First-principles data

## SiH4(a) → SiH3(a) + H(a) on the Ru(10-15) surface with a preadsorbed silicon density of 5.9 atoms/nm², slab area 1.35 × 10⁻¹⁴ cm² per cell
harmonic transition-state theory on rev-vdW-DF2 results
remark: this method missed its lab check on clean surfaces' barriers; no saddle was found on the path
300 °C reverse rate constant per site at unit coverages, log10(k/s⁻¹): 4.0
log10 of the reactive sticking probability at 300 °C: 0.0

## reaction CuCl* → Cu* + Cl* on Al-terminated θ-CuAl2(001) precovered with 19.2 H per nm², slab area 1.46 × 10⁻¹⁴ cm² per cell
harmonic transition-state theory on r²SCAN+rVV10//rev-vdW-DF2 results
remark: the same calculation in rev-vdW-DF2 missed its lab check on clean surfaces' barriers; the surface itself rearranges; the barrier may be too high, as the path starts above the reactants' lowest state; the saddle has no imaginary mode on a rigid slab; the layer rearranges into a higher form than its reference, and a lower one may exist; the saddle is mainly another motion than the bond's breaking
300 °C reverse rate constant per site at unit coverages, log10(k/s⁻¹): 2.4

## the reaction MoCp2Cl2* + BH2* → MoCp2Cl* + BH2Cl* on Mo(110)
harmonic transition-state theory on RPBE//rev-vdW-DF2 results
remark: an adsorbate's ring lies on the surface, and has nearly left its metal; further bonds break past the saddle
300 °C reverse rate constant per site at unit coverages, log10(k/s⁻¹): -10.9

## reaction Al(CH3CH(CH2)CH3)(EtCp)* → Al(CH3CH(CH2)CH3)* + (EtCp)* on Al-terminated Ni2Al3(10-11)
harmonic transition-state theory on rev-vdW-DF2 results
remark: this method missed its lab check on barriers; no saddle, as the path falls straight to the products
300 °C reverse rate constant per site at unit coverages, log10(k/s⁻¹): 4.2

## the reaction Al(CH3)2Cl* + Ti(CH3)Cl3* → Al(CH3)2Cl2* + Ti(CH3)Cl2* on Al-terminated Al3Ti(110)
harmonic transition-state theory on r²SCAN+rVV10//rev-vdW-DF2 results
remark: the same calculation in rev-vdW-DF2 missed its lab check on barriers; may include the slab's own magnetism; further bonds break past the saddle
300 °C reverse rate constant per site at unit coverages, log10(k/s⁻¹): 7.3

## surface reaction Pt(CH3)2(CO)2(ads) + O(ads) → Pt(CH2)(CH3)(CO)2(ads) + OH(ads) on Pt(111)
harmonic transition-state theory on r²SCAN+rVV10//rev-vdW-DF2 results
remark: the same calculation in rev-vdW-DF2 missed its lab check on barriers; a bond is so stretched that an adsorbate may be little more than its pieces; a ligand is bound by another atom than usual
300 °C reverse rate constant per site at unit coverages, log10(k/s⁻¹): -2.1

## reaction Ru(acac)2* → Ru(acac)* + acac* on Al-terminated RuAl(100) precovered with 7.4 Al per nm², 1.61 nm² cell, acac: acetylacetonate
harmonic transition-state theory on rev-vdW-DF2 results
remark: this method missed its lab check on clean surfaces' barriers; the surface itself rearranges
300 °C reverse rate constant per site at unit coverages, log10(k/s⁻¹): 3.2

## SiHCl3* → SiHCl2* + Cl* step on CsCl-type RuSi(110) with Ru/Si termination and a tmm precoverage of 2.1 nm⁻², 0.97 nm² cell, tmm: trimethylenemethane
harmonic transition-state theory on rev-vdW-DF2 results
remark: this method missed its lab check on clean surfaces' barriers
300 °C reverse rate constant per site at unit coverages, log10(k/s⁻¹): -3.9
log10(sr) at 300 °C, with sr the reactive sticking coefficient without blocking by the layer: -5.5

## surface reaction SiH2Cl2* → SiHCl2* + H* on CoSi (100), Co/Si-terminated, carrying 1.9 EtCp per nm² beforehand, slab area 1.56 × 10⁻¹⁴ cm² per cell
harmonic transition-state theory on r²SCAN+rVV10//rev-vdW-DF2 results
remark: the same calculation in rev-vdW-DF2 missed its lab check on clean surfaces' barriers; the slab's lower magnetic state isn't used
300 °C reverse rate constant per site at unit coverages, log10(k/s⁻¹): 11.6
log10(sr) at 300 °C, with sr the reactive sticking coefficient without blocking by the layer: 0.0

## the reaction SiH3Cl* → SiH3* + Cl* on Si-terminated Mo3Si(110) precovered with 7.4 Br per nm², 1.35 nm² cell
harmonic transition-state theory on RPBE//rev-vdW-DF2 results
remark: the layer rearranges into a higher form than its reference, and a lower one may exist; an adsorbed state may be short-lived
300 °C reverse rate constant per site at unit coverages, log10(k/s⁻¹): 12.7

## reaction Ni(EtCp)2* → Ni(cyclo[C(CHCH3)CHCHCHCH])(EtCp)* + H* on Ni/Si-terminated NiSi(010) (axes b < a < c)
harmonic transition-state theory on r²SCAN+rVV10//rev-vdW-DF2 results
remark: the same calculation in rev-vdW-DF2 missed its lab check on barriers; an adsorbate's ring lies on the surface, and has nearly left its metal
300 °C reverse rate constant per site at unit coverages, log10(k/s⁻¹): -8.6

## elementary step Si3H8* → SiH3SiHSiH3* + H* on tetragonal WSi2(112) (Si termination) with CH3 pre-adsorbed at 4.8 per nm², slab area 1.24 × 10⁻¹⁴ cm² per cell
harmonic transition-state theory on rev-vdW-DF2 results
remark: this method missed its lab check on clean surfaces' barriers; the layer rearranges into a higher form than its reference, and a lower one may exist; the barrier may be too high, as the path starts above the reactants' lowest state; the surface itself rearranges
300 °C reverse rate constant per site at unit coverages, log10(k/s⁻¹): 3.0